Calculated properties

1. Ti$_2$FeIr$_2$PtAl$_2$ (#115): PBEsol+SOC theoretical electronic band gap 0.00 eV
2. MgZnTiSnO$_6$ (#146): rigid-ion Morse (force field) mean atomic volume 10.9 Å³/atom
3. SrCuSb (#187): r²SCAN (remark: doubtful) phonon-limited basal-plane resistivity at room temperature 56.24 μΩ-cm, phonon-limited resistivity along the c axis at room temperature 97.38 μΩ-cm, electron-phonon coupling strength λ 0.155, electron mean free path at room temperature 11.42 nm
4. Mg2SCl2 (R-3m): HSE06+D3(BJ) theoretical electronic band gap 5.20 eV